## Cu2InGa5As4S4 (P-4m2)
r2SCAN meta-GGA results
net spin moment: 0.0 μB per atom

## La2Pd6Be (Fm-3m)
r2SCAN meta-GGA results
net spin moment: 0.0 μB per atom

## Li3Ag2Al3Se6Br2 (I-43m)
r2SCAN+rVV10 results
net spin moment: 0.0 μB per atom

## Mo4Si7 (P-4c2)
r2SCAN meta-GGA results
net spin moment: 0.0 μB per atom

## OsC2O2I2 (Cc)
r2SCAN+rVV10 results
net spin moment: 0.0 μB per atom

## In2Ta3HS6 (P-3c1)
r2SCAN+rVV10 results
net spin moment: 0.0 μB per atom

## cesium palladium aluminum germanide Cs2Pd4Al3Ge2 (P-3m1)
r2SCAN+rVV10 results
net spin moment: 0.0 μB per atom

## Zn15PdSn8O32 (C2/m)
HSEsol results
net spin moment: 0.0 μB per atom

## K2Pt2V2OS7 (Pmn2_1)
r2SCAN+rVV10 results
net spin moment: 0.0 μB per atom

## TiO(SeO3) (Pnma)
r2SCAN+D4 results
net spin moment: 0.0 μB per atom

## fcc Ca (Fm-3m)
r2SCAN meta-GGA results
net spin moment: 0.0 μB per atom

## Ba2ZnNiO5 (Amm2)
r2SCAN+U results
net spin moment: 0.0 μB per atom

## ordered HfGe0.125Si0.875 (Pm)
r2SCAN meta-GGA results
net spin moment: 0.0 μB per atom

## cesium protactinium oxide CsPaO3 (Fd-3m)
r2SCAN meta-GGA results
net spin moment: 0.0 μB per atom

## MgTi36Si17N18 (P-6m2)
r2SCAN meta-GGA results
net spin moment: 0.0 μB per atom

## RhIr2O6 (P42/mnm)
r2SCAN meta-GGA results
remark: the magnetic order is undecided
net spin moment: 0.0 μB per atom